1. 3C-SiC in F-43m, no. 216, Ag atom occupying a Si lattice site (Ag(Si)), 3C polytype, charge +1, spin 1, about C3v symmetry, nucleus: C with 3 Si at 1.88 Å and 1 Ag at 2.13 Å, 3.45 Å from the atom with the most spin: r²SCAN on HSE06 geometries Voronoi atomic spin population ρ 0.000 electrons